Sn2S3Se, 2D slab / GLLB-SC / hole effective mass m_h* harmonically averaged over directions 0.381 m_0
C10H16N2O3Se4 (space group C2/c, No. 15) / r2SCAN+D3(BJ) (remark: without LO-TO splitting) / highest phonon wavenumber at q = 0 (without LO–TO splitting) 3269 cm^-1
thallium cobalt trichloride (space group P6_3/mmc, No. 194), ↑↑↓↓ / DFT (LDA) / net magnetization 0.00 Bohr magnetons per atom
GaBPAs (space group R3m, No. 160) / optB88-vdW (remark: without LO-TO splitting) / highest phonon wavenumber at q = 0 (without LO–TO splitting) 695 cm^-1